Calculated properties

Task: estimate the HSE06 on r2SCAN geometries result for an O atom (bonded to 3 In; 3.03 Å from the defect) at an O vacancy holding two H (charge 0; as two H on metals; the missing O was bonded to 2 In and 2 Ga; nearest metals Ga at 2.2 Å, Ga at 2.2 Å, In at 2.3 Å, In at 2.8 Å and In at 3.4 Å) in In-Ga-O in the amorphous phase (In:Ga at. ratio 1:1) (remark: such values missed their lab check; a learned potential made the glass).
Answer: quadrupole coupling C_Q of ¹⁷O 5.12 MHz

Task: estimate the LAK on r2SCAN geometries result for a Ga atom (bonded to 4 O; 3.88 Å from the defect) at an O vacancy (charge 0; the missing O was bonded to 1 In, 1 Ga and 2 Zn; nearest metals Zn at 1.7 Å, In at 1.7 Å, Zn at 1.8 Å, Ga at 2.4 Å and Ga at 3.6 Å) in amorphous In-Ga-Zn oxide (In:Ga:Zn = 1:4:1) (remark: such values missed their lab check; a learned potential made the glass).
Answer: quadrupole coupling C_Q of ⁷¹Ga -3.7 MHz

Task: estimate the RPBE result for H diffusion along the coincidence interface of Ru(0001) with TiN(001) (coincidence-site match of 16:11 surface cells, θ = 4.3°, TiN strain 3.1%, -0.2%) (remark: the same calculation in r2SCAN missed its lab check; an idealized interface).
Answer: migration barrier of the interstitial H (along [2-1-10]) 0.42 eV and migration barrier of the interstitial H (along [01-10]) 0.42 eV

Q: What does r2SCAN on HSE06 geometries give for a C–Mg defect pair (CN–MgB) in h-boron nitride (at the measured lattice, charge +1, spin 1/2, about Cs symmetry, nucleus: N with 3 B at 1.44 to 1.45 Å, 2.45 Å from the atom with the most spin, mean of 2 alike, the higher in isotropic coupling's size of 2 such) (remark: in a test radical the isotropic part was over 25% off the all-electron value)?
A: The isotropic ¹⁴N hyperfine coupling a is 6.96 MHz and the axial ¹⁴N hyperfine coupling b (A∥ = a + 2b) is 2.17 MHz.

Task: estimate the result of a mean-field microkinetic model on r2SCAN+rVV10//rev-vdW-DF2 (worse than guessing on published processes) for thermal ALD, Ni(CH2CHCH2)Cp/NH3, Ni on Ni(111) (doses: 10 Pa for 2 s then 100 Pa for 10 s, with 5 s purges) (remark: this model missed its lab check; the model has no sink for the precursor's carbon, so any that stays limits growth; saturation is unsure, as dense layers rebuild the surface; no growth of Ni, with solid C favoured; that may be false, as this functional puts deposition too far uphill).
Answer: net Ni growth per cycle (100 °C) 0.00 atoms/nm², net Ni growth per cycle (200 °C) 0.00 atoms/nm² and net Ni growth per cycle (300 °C) 0.00 atoms/nm²

Task: estimate the LC-ωPBE-D3(BJ)/SMD//B3LYP-D4 result for the formation of Si(OH)2(NH2)(OOH) and SiH3(OH) from Si(OH)2(NH2)(OSiH3) and H2O2 in aqueous solution (1 M undissociated species in pure water, implicit solvent only) (remark: checked against only a few measurements).
Answer: Gibbs energy of reaction at 25 °C 29.9 kJ/mol

Task: estimate the HSE06-D3(BJ) on r2SCAN+rVV10 geometries result for a parallel bilayer of GaSe-type InS on ZrSe2 in AbC CaaC stacking (sites lettered from the bottom, anions in capitals, strained to a common lattice) (remark: not checked against measurements).
Answer: electrostatic potential step (vacuum above minus below) 65.2 mV

Task: estimate the r2SCAN meta-GGA result for an O atom (bonded to 3 In; 3.11 Å from the defect) at an O vacancy with one H 2.8 Å away (charge -1; as H on metal; the missing O was bonded to 3 In; the metals nearest to the vacant site are In at 1.9 Å, In at 2.0 Å, In at 2.5 Å, In at 3.1 Å and In at 3.2 Å) in a-In–Ga–Zn–O with cation ratio In:Ga:Zn = 4:2:3 (remark: such values missed their lab check; a learned potential made the glass; metals trap two of the electrons, and in HSE06 such forms are almost never as stable as charge +1).
Answer: quadrupole coupling C_Q of ¹⁷O 5.43 MHz and field-gradient asymmetry η 0.26

Q: What does RPBE on rescaled r2SCAN geometries give for a free-standing 1.49 nm diameter [10-10] nanowire of WC (P-6m2) (84 atoms per repeat, as W42C42) (remark: functionals differ widely on its moments)?
A: The density of states at the Fermi level is 0.465 states/(eV atom).

Task: estimate the DD-PBE0 on HSE06 geometries result for a complex of Si-site Ge and Si-site vanadium in 4H-carborundum (P63mc) (4H, charge state 0, S = 1/2, hexagonal and quasi-cubic Si sites, approximately Cs symmetry).
Answer: net spin on all the C atoms -0.05 electrons, net spin on all the Ge atoms 0.00 electrons, net spin on all the Si atoms 0.07 electrons and net spin on all the V atoms 0.98 electrons

Q: What does PBEsol ΔSCF on r2SCAN+rVV10 geometries give for an Al atom (in C4H10AlO; bonded to O and C, and to 2 N of the surface) of the adsorbed product of the step N-H* + AlMe2(OiPr) → N-AlMe(OiPr)* + CH4 on (111)-oriented TiN with one NH on every N site of the next growth layer (θ = 1.08 nm⁻²) (remark: its lab check passed, but had no case like this; an idealized termination; its calibration, in a metal, may not carry over; the product may have lower forms; the hole is probably overscreened in this small cell)?
A: The core-level Al 2p3/2 binding energy (from the Fermi level, calibrated to one measured line) is 73.23 eV.

Task: estimate the r2SCAN meta-GGA result for Si:Zn (Fd-3m, 3.12 at.% substitutional, N_Zn = 1.5×10²¹ cm⁻³) (regularly spaced neutral dopants, constrained to the pristine r2SCAN cell) (remark: not checked against measurements).
Answer: computed change in the band gap from the dopants' lattice strain alone 0.004 eV

Task: estimate the harmonic transition-state theory on rev-vdW-DF2 result for the reaction Rh(EtCp)(cod)* → Rh(cyclo[CCH2CH2CHCHCH2CH2CH])(EtCp)* + H* on Rh(100) (cod: 1,5-cyclooctadiene) (remark: this method missed its lab check on barriers; an adsorbate's ring lies on the surface, and has nearly left its metal; the path may rise further; only an estimate, as no saddle converged; further bonds break past the saddle).
Answer: log10 of the backward rate constant in s⁻¹ (300 °C, per site at unit coverages) -8.6

Task: estimate the rev-vdW-DF2 result for Al(C2H5)(dmap) adsorbed on Al-terminated Ni2Al3(10-11) (dmap: 1-dimethylamino-2-propoxide).
Answer: net Bader charge on the adsorbate -0.56 e, work function change on adsorption (one adsorbate per 1.93 nm²) -0.92 eV and highest harmonic wavenumber of the adsorbate 3053 cm-1

Task: estimate the rev-vdW-DF2 result for CH3CH(CH3)OH adsorbed on Ir(111) precovered with 3.1 acac per nm² (1.61 nm² cell, acac: acetylacetonate) (remark: this method missed its lab check on clean surfaces; the layer has a lower arrangement that the search missed; the search may have missed a lower arrangement of the layer; the clean surface's cell may differ in width; it binds differently on the clean surface).
Answer: change in adsorption energy from the clean surface (positive if weaker) 0.34 eV

Task: estimate the DD-r2SCAN result for an Ag–vacancy defect pair (AgZn–VZn) in zinc-blende ZnS (F-43m) (ground-state configuration in each charge state) (remark: not checked against measurements).
Answer: relaxation volume (charge -2, Fermi level at the valence band top) -0.7 Å³, relaxation volume (charge -2, Fermi level at the conduction band bottom) -20.5 Å³, slope of the formation energy with tensile biaxial strain in the (001) plane (charge -2, Fermi level at the valence band top, minimum over orientations) -9 meV/%, slope of the formation energy with tensile biaxial strain in the (001) plane (charge -2, Fermi level at the valence band top, maximum over orientations) 27 meV/%, slope of the formation energy with tensile strain under uniaxial stress along [110] (charge -2, Fermi level at the valence band top, minimum over orientations) -8 meV/% and slope of the formation energy with tensile strain under uniaxial stress along [110] (charge -2, Fermi level at the valence band top, maximum over orientations) 36 meV/%